Computed values

Sc2MnTeO8 [Cmmm] (spins alternating (001) planes) was studied in r²SCAN, where its computed E_gap equals 1.5 eV.
Within GGA-PBEsol, Ir7Ag [Fmm2] is found to have a formation energy per atom of 0.2 eV atom⁻¹.
Fe5Ir [Amm2] was studied in SevenNet-0 (machine-learned potential) (remark: doubtful: it relaxed to a cell whose proportions differ from the given one's by over 8%), where its lowest q = 0 optical phonon frequency ν_opt (minus sign if imaginary) equals 78.09 cm-1.
Within MACE-MPA-0 (machine-learned potential), VPt [P4/mmm] is found to have a polycrystalline shear modulus in the Voigt-Reuss-Hill approximation of 124.6 GPa, a Young's modulus (Voigt–Reuss–Hill average) of 318.7 GPa, a c11 of 459.7 GPa, a c12 of 127.2 GPa, a c13 of 148.1 GPa and a c33 of 399.3 GPa.
Within HSE06+D3, In5Ga3Te4Se4 [P3m1] (at 2 GPa) is found to have a relative volume variation of -7.301 %.
MoN [P63/mmc] (-0.5% biaxial strain in the (11-20) plane) was studied in HSE, where its computed E_gap equals 0.0 eV. Experimentally, unstrained MoN (hexagonal, ordered, P63mc) has a band gap of 0 eV (a metal, no gap).
In2Ga3P4Sb [R3m] was studied in PBEsol+D3 (remark: doubtful: it includes the strain energy of another functional's geometry), where its formation energy per atom equals -0.2 eV atom⁻¹.
La3Al15Zr5O37 [Cc] (on the lattice of La3Al15Ti5O37) was studied in GGA-PBEsol (remark: doubtful: the cell isn't fully relaxed), where its lowest q = 0 optical phonon frequency ν_opt (minus sign if imaginary) equals 34.22 cm-1.
ordered Mg0.5Zn0.5Se [R3m] was studied in GGA-PBEsol, where its formation energy per atom equals -0.9 eV atom⁻¹.
Within LDA, C8H18N2O4 [C2/m] (remark: doubtful: it includes the strain energy of another functional's geometry) is found to have a formation energy per atom of -0.6 eV atom⁻¹.
Within GGA-PBEsol, V2FeCo3 [C2] (+3% biaxial strain in the (001) plane) (remark: doubtful) is found to have a strain energy of 24.74 meV atom⁻¹.
Within HSE, Tl2TeO4 [I4/mmm] is found to have a computed direct band gap of 2.740 eV and a hole effective mass (harmonic mean over directions) of 0.762 m_0.
Within PET-OMat-S (machine-learned potential), MgCoPd2B [P4/mmm] is found to have a polycrystalline shear modulus in the Voigt-Reuss-Hill approximation of 51.32 GPa, a Young's modulus (Voigt–Reuss–Hill average) of 137.6 GPa, a c11 of 292.5 GPa, a c12 of 70.90 GPa, a c13 of 71.60 GPa and a c33 of 284.5 GPa.
Sn3HfSSe7 [Cm] was studied in evGW0@r2SCAN, where its computed direct band gap equals 1.158 eV.
Within GGA-PBEsol, CaMnPH [P63mc] (on the lattice of CaZnPH) is found to have a net magnetic moment μ of 1.0 μB per atom.
Within r2SCAN+D3(BJ), ordered SnS0.5Se1.5 [P-1] is found to have an atomic volume of 26 A^3/atom.
Within SCAN+rVV10, YAgSe2 [C2/m] (-1.5% biaxial strain in the (100) plane) is found to have a hole effective mass (harmonic mean over directions) of 0.378 m_0.
Within r2SCAN+rVV10, Ti2WSe6 [C2/m] is found to have a formation energy per atom of -1.0 eV atom⁻¹.
Within r²SCAN, Nb2TiMo [P4/mmm] (on the lattice of Nb2WMo) is found to have a computed E_gap of 0.0 eV.
CoNi2Pd [P4/mmm] (+2% biaxial strain in the (001) plane, other dimensions held) was studied in GGA-PBEsol, where its DOS within ~0.2 eV of E_F equals 1.186 states/eV per atom, its average electron speed at the Fermi level equals 2.920 10⁵ m/s, its spin polarization around the Fermi energy equals -67.89 %, its highest spin moment of any atom equals 1.807 Bohr magnetons, its E_MCA (positive: easy axis, negative: easy plane) equals -0.043 meV atom⁻¹ and its E_MCA/V (easy axis positive) equals -0.575 MJ/m³.
Within GGA-PBEsol, monoclinic Nb12WO33 (-0.5% biaxial strain in the (100) plane) is found to have a computed E_gap of 2.1 eV.
Within B3PW91, C2H2N2S [Pnma] is found to have a computed direct band gap of 3.571 eV.
Pt5Pd [P4/mmm] was studied in BLYP, where its formation energy per atom equals 0.0 eV atom⁻¹.
CoPt [P-3m1] (-0.5% biaxial strain in the (0001) plane) was studied in GGA-PBEsol, where its net magnetic moment μ equals 1.0 μB per atom. Experiment gives unstrained CoPt (CuAu type, P4/mmm) a saturation moment per atom of 1 μB (0 K, ordered state).